Formula	Space group	System	measured	Theory	Remark	Result
HgTi	Pmma	with the lattice vectors of TiAu	-	DFT-HSE06	-	wavenumber of the lowest-lying optical phonon at the Brillouin zone centre (negative if imaginary) 71.53 cm-1
Ga₂In₂PAs₃	R3m	biaxially strained by +1% in the (10-10) plane	-	PET-OMAD-S (machine-learned potential)	-	wavenumber of the lowest-lying optical phonon at the Brillouin zone centre (negative if imaginary) 36.11 cm-1
Sn₂Ge₃S₂Se₃	R3m	-	-	DFT-HSE06	-	volume per atom 24.1 Å³/atom
CaAg₂Cl₄	C2/m	-	-	DFT-r2SCAN	without LO-TO splitting	maximum zone-center phonon frequency (no LO-TO splitting) 239 cm-1
Si2CN4	Aea2	-	-	DFT-HSE06	-	calculated min. direct gap 5.864 eV
BeZn3SSe3	P3m1	-	-	DD-RSH-CAM	-	calculated energy gap 3.50 eV
HgZnTe2	P-4m2	-1.5% biaxial strain in the (001) plane	-	PET-OMat-S (machine-learned potential)	-	directionally averaged lattice thermal conductivity κ_L at 300 K 1.652 W/m-K; κ_ph(300 K) perpendicular to the c axis 1.840 W/m-K; κ_L along the c axis at 300 K 1.276 W/m-K; average lattice thermal conductivity of the isotopically pure crystal at 300 K 1.665 W/m-K
WRuO₄	I4₁md	-	-	PET-OMAD-S (machine-learned potential)	-	highest phonon frequency at q = 0 for the cell used in the calculation 844.7 cm-1
PNO	Cc	-	-	G0W0+BSE	-	binding energy of the lowest Q = 0 exciton 1.650 eV; E_opt (first bright exciton) 6.986 eV; n at 589 nm including e–h interaction 1.742
Al₃Rh₂Mn	P4/mmm	biaxially strained by -1.5% in the (001) plane	-	DFT-PBEsol	without LO-TO splitting	maximum zone-center phonon frequency (no LO-TO splitting) 408 cm-1
monoclinic arsenic triselenide	-	-	-	rVV10	without LO-TO splitting	maximum zone-center phonon frequency (no LO-TO splitting) 256 cm-1
Ti₂LaSi₄	I4/mmm	with the lattice vectors of LaTi₂Ga₄	-	SCAN	-	DOS within ~0.2 eV of E_F 0.451 states/eV per atom
CuC₄N₂H₄Cl₂	C2/m	-	-	rVV10	-	maximum local spin moment 0.541 μB
ordered BaS₀.₂₅Se₀.₇₅	Cmmm	biaxially strained by +2.4% in the (100) plane	-	DFT-r2SCAN	-	a-axis lattice constant 9.170 Å; lattice parameter b 13.50 Å; c-axis lattice parameter 4.773 Å; D_calc 4.599 g/cm³; average nearest-neighbor distance 3.301 Å; d_min(Ba–first shell) 3.276 Å
GaAgTi	Amm2	-	-	DFT-r2SCAN	-	dimensionless electron–phonon coupling λ_el-ph 0.406; conduction-electron mean free path at 300 K 4.489 nm
Ti₂S	P6₃/mmc	-	Ti2S (Pnnm): band gap 0 eV (metallic, no gap)	HSEsol	-	calculated energy gap 0.00 eV